Calculated properties

crystal & space group & case & method & remark & result \\
\hline
Fe₄MnTi & F-43m & strained +1.12% in shear between [001] and [110] & AM05 & - & density of states within about 0.2 eV of the Fermi energy 0.860 states/eV per atom; spin polarization near EF 17.73 %; highest spin moment of any atom 3.176 μB \\
Al₄GaY₂Si & Amm2 & under biaxial strain of +1.5% in the (001) plane, other dimensions fixed & DFT-PBEsol & - & density of states within about 0.2 eV of the Fermi energy 0.254 states/eV per atom; mean in-plane normal stress in the tension-positive convention 2.405 GPa \\
MoTa₂S₄Se₂ & P-6m2 & under biaxial strain of +3% in the (0001) plane, other dimensions fixed & DFT (LDA) & - & density of states within about 0.2 eV of the Fermi energy 0.609 states/eV per atom; strain energy 25.46 meV per atom; mean in-plane normal stress in the tension-positive convention 6.803 GPa \\
CuIr₃N & Pm-3m & - & DFT-r2SCAN & - & density of states within about 0.2 eV of the Fermi energy 0.619 states/eV per atom; G_VRH 83.18 GPa; Young's modulus (Voigt–Reuss–Hill average) 227.1 GPa; C11 436.8 GPa; C12 201.8 GPa; C44 65.81 GPa \\
Co₂VGe & Fm-3m & - & DFT-r2SCAN & - & density of states within about 0.2 eV of the Fermi energy 0.689 states/eV per atom; mean Fermi speed 2.109 10⁵ m/s; spin polarization near EF 99.98 %; G_VRH 90.49 GPa; Young's modulus (Voigt–Reuss–Hill average) 238.8 GPa; C11 284.6 GPa \\
Mo5Al2C2N & R-3m & at 5 GPa & TASK & - & density of states within about 0.2 eV of the Fermi energy 0.772 states/eV per atom \\
AuSbS & C2/m & - & DFT-PBEsol & - & density of states within about 0.2 eV of the Fermi energy 0.263 states/eV per atom \\
TiAl2 & Cmmm & +4.5% shear strain between [001] and [010] & DFT-r2SCAN & - & density of states within about 0.2 eV of the Fermi energy 0.410 states/eV per atom; strain energy 10.81 meV per atom; shearing stress (τ) 4.922 GPa \\
Mo₈Hf & I4/mmm & - & DFT-PBEsol & - & density of states within about 0.2 eV of the Fermi energy 0.522 states/eV per atom; G_VRH 113.6 GPa; Young's modulus (Voigt–Reuss–Hill average) 296.3 GPa; C11 438.4 GPa; C12 159.8 GPa; C13 154.5 GPa \\
AgAuY & I4mm & - & PBEsol+U & - & density of states within about 0.2 eV of the Fermi energy 0.373 states/eV per atom; mean Fermi speed 6.197 10⁵ m/s \\
AlTaK₂O₆ & Fm-3m & -4.5% [001] uniaxial strain & DFT-PBEsol & - & density of states within about 0.2 eV of the Fermi energy 0.612 states/eV per atom; strain energy 23.27 meV per atom; longitudinal stress in uniaxial tension (+) or compression (−) -15.08 GPa \\
Al₄Nb₂Lu & I4/mmm & +2% biaxial strain parallel to (001) & AM05 & - & density of states within about 0.2 eV of the Fermi energy 0.535 states/eV per atom \\
AlAgAu₄ & C2/m & - & DFT (LDA) & - & density of states within about 0.2 eV of the Fermi energy 0.298 states/eV per atom \\
Tl₃Ag₅ & C2/m & - & SG4 & doubtful: the cells may differ in a second way, such as a distortion that only some of them made, so their differences needn't come from the stated change & density of states within about 0.2 eV of the Fermi energy 0.274 states/eV per atom \\
Ta₆W & I4/mmm & - & DFT (LDA) & - & density of states within about 0.2 eV of the Fermi energy 1.186 states/eV per atom \\
Sb₄AlN₃As₂ & Cm & - & DFT-PBEsol & - & density of states within about 0.2 eV of the Fermi energy 0.177 states/eV per atom \\
CoNi4Cu3 & P2/m & -1% biaxial strain in the (001) plane & DFT-PBEsol & - & density of states within about 0.2 eV of the Fermi energy 1.119 states/eV per atom; spin polarization near EF -58.67 %; highest spin moment of any atom 1.725 μB; strain energy 2.920 meV per atom; mean in-plane normal stress in the tension-positive convention -4.396 GPa \\
PtCo₃Pd₃Mn & P4mm & at the lattice parameters of MnFe₃Co₃Pt & DFT-r2SCAN & - & density of states within about 0.2 eV of the Fermi energy 0.637 states/eV per atom; spin polarization near EF -55.90 %; highest spin moment of any atom 3.708 μB \\
Mn₂S₃ & R-3c & under 6 GPa & DFT-r2SCAN & - & density of states within about 0.2 eV of the Fermi energy 0.410 states/eV per atom; highest spin moment of any atom 2.598 μB \\
HfTi2Pt & Ama2 & - & OFR2 & - & density of states within about 0.2 eV of the Fermi energy 1.222 states/eV per atom \\
B2 RuAl & Pm-3m & -1.6% biaxial strain in the (110) plane & LAK & - & density of states within about 0.2 eV of the Fermi energy 0.737 states/eV per atom; mean Fermi speed 5.889 10⁵ m/s; strain energy 9.064 meV per atom; mean in-plane normal stress in the tension-positive convention -6.984 GPa \\
IrRe₃ & Pm-3m & -2% biaxial strain parallel to (001) & LDA+SOC & - & density of states within about 0.2 eV of the Fermi energy 0.719 states/eV per atom; mean Fermi speed 5.392 10⁵ m/s \\
Lu₅Se₄S & I4/mmm & under biaxial strain of -3% in the (001) plane, other dimensions fixed & DFT-r2SCAN & - & density of states within about 0.2 eV of the Fermi energy 0.303 states/eV per atom; mean in-plane normal stress in the tension-positive convention -8.685 GPa \\
KOsO3 & Pm-3m & - & SG4 & - & density of states within about 0.2 eV of the Fermi energy 0.594 states/eV per atom; G_VRH 110.5 GPa; Young's modulus (Voigt–Reuss–Hill average) 282.9 GPa; C11 411.4 GPa; C12 116.8 GPa; C44 90.97 GPa \\